First-principles data

* AlBGa2N4 (space group Pm), (001) plane strained biaxially by -2%: PBE (remark: doubtful) hole effective mass mh* harmonically averaged over directions 0.589 mₑ
* SiSe2 (space group C2), -2% biaxial strain in the (001) plane: PBEsol (remark: doubtful) hole effective mass mh* harmonically averaged over directions 1.016 mₑ
* O7ScSi2Y (space group C2), (001) plane strained biaxially by +3.6%: LDA hole effective mass mh* harmonically averaged over directions 2.012 mₑ
* HgMgTe2 (space group P3m1): PBEsol (remark: doubtful: the gap is so narrow that the bands may be inverted) hole effective mass mh* harmonically averaged over directions 0.113 mₑ
* Cu2HfSe4Zn (space group I-4): WC hole effective mass mh* harmonically averaged over directions 0.643 mₑ
* Ge5Si3 (space group Cm), +1.5% [100] uniaxial strain: PBEsol (remark: doubtful: the gap is so narrow that the bands may be inverted) hole effective mass mh* harmonically averaged over directions 0.109 mₑ
* AsCl6K2Na (space group Fm-3m), under 4 GPa: r²SCAN hole effective mass mh* harmonically averaged over directions 2.046 mₑ
* lithium orthoantimonate (space group I4/mmm): PBE+rVV10L hole effective mass mh* harmonically averaged over directions 1.237 mₑ